[optB86b-vdW] ReRbF6 (space group R-3m, no. 166): total magnetic moment per atom = 0.25 μB per atom
[r2SCAN] MnTe2 (space group R-3m, no. 166): total magnetic moment per atom = 1.05 μB per atom
[PBEsol] Rh2Ni3 (space group Immm), -1.5% biaxial strain in the (001) plane (remark: doubtful): total magnetic moment per atom = 0.23 μB per atom
[PBEsol] Co (space group Fm-3m, no. 225), spins parallel: total magnetic moment per atom = 1.60 μB per atom; vs experimental value: Co (fcc, Fm-3m): saturation moment per atom 1.7 μB (bulk phase value)
[PBEsol] Ir3V3Ge2Si (space group P-62m, no. 189): total magnetic moment per atom = 0.46 μB per atom
[BLYP] CoIr3Ru3 (space group Cm, no. 8), spins 120° spiral: total magnetic moment per atom = 0.00 μB per atom
[HSE06] Cu3Ti2 (space group I4/mmm, no. 139): total magnetic moment per atom = 0.31 μB per atom
[PBEsol] AlB2-type MnB2 (space group P6/mmm), +1.12% shear strain between [1-100] and [0001]: total magnetic moment per atom = 0.00 μB per atom; vs experimental value: unstrained MnB2 (P6/mmm): saturation moment per atom 0.19 μB (per Mn atom, corrected for Mn3B4 impurity)
[r2SCAN] MoMgF6 (space group P-31c, no. 163), +1.6% biaxial strain in the (0001) plane, other dimensions held: total magnetic moment per atom = 0.25 μB per atom
[WC] Cr2Cu2Pb2TeS5 (space group Pm, no. 6): total magnetic moment per atom = 0.50 μB per atom
[PBEsol+SOC] rutile VO2: total magnetic moment per atom = 0.33 μB per atom
[rev-vdW-DF2] V2WS4Se2 (space group P-6m2, no. 187): total magnetic moment per atom = 0.16 μB per atom